{"formula": "wurtzite BeO", "sg": "P6_3mc", "case": "Si interstitial defect, with the pure elements as reservoirs", "xc": "r2SCAN with HSE06 band edges", "remark": "a lower state may be missing; an unsure finite-size correction; not checked against measurements", "ΔHf (EF = E_VBM + Eg/2) [eV]": 10.26, "lowest-formation-energy charge state at midgap [e]": 2}
{"formula": "low-density non-crystalline InGaZnO4 (mass density 5.24 g/cm³)", "case": "Ga atom (bonded to 4 O at 1.82 to 1.93 Å), defect-free, quenched sample 3", "xc": "HSE06 on r2SCAN geometries", "remark": "such values missed their lab check; a learned potential made the glass", "quadrupole interaction constant C_Q of the ⁷¹Ga nucleus [MHz]": 25.4}
{"formula": "WOCl4", "sg": "I4", "xc": "rev-vdW-DF2", "remark": "not checked against measurements; has imaginary modes", "ΔHf (from solid W and O₂ gas and Cl₂ gas) [eV atom⁻¹]": -1.36}
{"formula": "Al on free-standing graphene with a quadruple vacancy formed by removing one C and its three nearest neighbours", "xc": "r2SCAN+rVV10", "remark": "not checked against measurements; leaving the opening costs more", "out-of-plane migration barrier through the layer from the landing site [eV]": 0.69, "Eb for penetration through the sheet, from the most stable site [eV]": 0.76}
{"formula": "Al", "sg": "Fm-3m", "case": "cleavage through a sheet of interstitial N in the (111) plane, 3.63 N per nm² or 1 per 4 primitive cells of the plane, neutral cell, cut between atomic planes 2.30 Å apart, with N in the crystal before cleaving", "xc": "r2SCAN meta-GGA", "net Bader charge of nitrogen [e]": -2.47, "shortest nitrogen-aluminum distance [Å]": 1.852, "elongation along the sheet normal [Å]": 0.24}
{"formula": "polar o-ZrO2 with 12.5% of the cations replaced by Y and 3.12% of the O sites left vacant as compensation", "case": "(111) film at 0% biaxial strain, one quasi-random Zr28Y4O62 cell", "xc": "r2SCAN+rVV10", "remark": "not checked against measurements; a more distorted form of the stress-free polar phase is lower", "calculated band gap (counting any defect levels) [eV]": 3.87}
{"formula": "α-cristobalite SiO2(101) with 4.9 Si-CH3 per nm²", "case": "recoil ejection of O from the surface, kick along the outward normal to the O atom, which has 2 O-Si bonds to the surface and lies 2.45 Å below the highest atom, 1.63 nm² cell at 0 K", "xc": "HSE06 on r2SCAN geometries", "remark": "not checked against measurements", "neutral O removal energy at frozen geometry [eV]": 9.29}
{"formula": "gas-phase electron-impact dissociative ionization SnH(OH)2 + e⁻ → H⁺ + Sn(OH)2 + 2e⁻", "xc": "B2GP-PLYP-D3(BJ)//ωB97X-D3(BJ)", "remark": "not checked against measurements", "thermochemical threshold at 0 K [eV]": 14.35}
{"formula": "extra ruthenium atom in phosphosilicate glass with a 1:8 P-to-Si ratio", "case": "mean over cells' lowest sites", "xc": "HSE06 on r2SCAN geometries", "remark": "not checked against measurements; the glass is a bond-switching model", "(+3/+2) charge transition level above the VBM [eV]": 0.40, "(+2/+1) charge transition level above the VBM [eV]": 2.54, "(+1/0) charge transition level above the VBM [eV]": 3.95, "(0/-1) charge transition level above the VBM [eV]": 5.17}
{"formula": "La3V2N6", "sg": "I4/mmm", "case": "r2SCAN structure", "xc": "r2SCAN with spin–orbit coupling + Boltzmann transport with a constant relaxation time", "remark": "the same calculation in r2SCAN missed its lab check on Hall coefficients for a constant mean free path; so anisotropic that a polycrystal's value can lie far from the mean", "ordinary low-field Hall coefficient RH for B ∥ a at 295 K (negative for electrons) [×10⁻¹⁰ m³/C]": -5.82, "weak-field ordinary Hall constant at 295 K for a c-axis field (positive if hole-like) [×10⁻¹⁰ m³/C]": -9.09, "low-field ordinary Hall constant at 295 K, averaged over field directions (positive if hole-like) [×10⁻¹⁰ m³/C]": -6.91}
{"formula": "an intermediate of the gas-phase ligand exchange Nb(CH3)3Cl2 + BH3 → NbH(CH3)3Cl + BH2Cl", "case": "singlet, with both the old and the new bonds", "xc": "PBE0-D3(BJ)//ωB97X-D3(BJ)", "remark": "not checked against measurements", "298 K enthalpy referenced to the isolated reactants [kJ mol⁻¹]": -98.3}
{"formula": "CF2 on the Si(100)-(2×1):Cl surface, one Cl on every dimer atom", "case": "coverage 0.85 per nm², intact", "xc": "r2SCAN+rVV10", "remark": "at best metastable, as a reacted form is lower in r2SCAN+rVV10", "shortest nonbonded C···Cl distance between adsorbate C and surface Cl [Å]": 3.23, "largest change in d(C–F) from the free to the adsorbed molecule [Å]": 0.001}
{"formula": "CCHCHCO adsorbed on Rh(111)", "xc": "rev-vdW-DF2", "nearest-neighbour C_ads–Rh_surf distance [Å]": 1.94, "nearest-neighbour O_ads–Rh_surf distance [Å]": 2.11, "maximum C-C bond length within the adsorbate [Å]": 1.45, "C–H bond length in the adsorbate [Å]": 1.09, "C–O bond length in the adsorbate [Å]": 1.28}
{"formula": "m-ZrO2 (010) slab in vacuum (P21/c, 6 cation layers)", "case": "with 2 × (O replaced by NH) on each face per 27 Å² cell", "xc": "r2SCAN+rVV10", "remark": "not checked against measurements; sensitive to the arrangement of H; the k-mesh can miss a band edge", "mean IE of the two faces [eV]": 5.95, "mean of the top- and bottom-surface EAs [eV]": 2.01, "calculated band gap (counting any surface states) [eV]": 3.94}
{"formula": "amorphous InGaZnO_x (In/Ga/Zn molar ratio 1/1/4)", "case": "O atom (bonded to 1 In, 1 Ga and 2 Zn at 1.84 to 2.11 Å), defect-free, quenched sample 4", "xc": "r2SCAN meta-GGA", "remark": "such values missed their lab check; a learned potential made the glass", "¹⁷O quadrupolar coupling constant C_Q [MHz]": -1.58, "ηQ": 0.70}
{"formula": "non-crystalline In-Zn oxide of metal composition In:Zn = 1:3", "case": "O atom (of a hydroxyl; neighbours Zn at 1.98 Å (which has 3 O), In at 2.18 Å (5 O), Zn at 2.21 Å (5 O); H at 1.012 Å; 1.01 Å from the defect) at an O vacancy holding two H (charge +2; as one H on metal and a hydroxyl; the missing O was bonded to 1 In and 3 Zn; nearest metals Zn at 1.9 Å, Zn at 1.9 Å, In at 2.4 Å, Zn at 2.5 Å and Zn at 3.0 Å)", "xc": "r2SCAN ΔSCF", "remark": "a learned potential made the glass; without the cell's charged background, about 0.2 eV higher per unit of positive charge", "ΔEB(O 1s) with respect to the pristine-film O average [eV]": 1.31}